compound & symmetry & system & functional & remark & ⟨τ$_{ph}$-def⁻¹⟩ at 2 THz (mass difference only) [ns⁻¹] & ⟨τ$_{ph}$-def⁻¹⟩ at 3 THz (mass difference only) [ns⁻¹] & ⟨τ$_{ph}$-def⁻¹⟩ at 4 THz (mass difference only) [ns⁻¹] & ⟨τ$_{ph}$-def⁻¹⟩ at 6 THz (mass difference only) [ns⁻¹] & ⟨τ$_{ph}$-def⁻¹⟩ at 8 THz (mass difference only) [ns⁻¹] & ⟨τ$_{ph}$-def⁻¹⟩ at 12 THz (mass difference only) [ns⁻¹] \\
\hline
4H-SiC & P6$_3$mc, #186 & Cd$_\text{C}$ defect, 4H polytype, hexagonal (h) C site, neutral, 2 unpaired electrons, 1e20 defects/cm³ & PBEsol (partly with r2SCAN force constants) + T-matrix and Boltzmann transport & the same calculation in r2SCAN missed its lab check; leaves out scattering by the defect's spin or reorientation; from a small supercell, whose images affect the defect strongly & 1.4 & 11 & 86 & 240 & 72 & 81 \\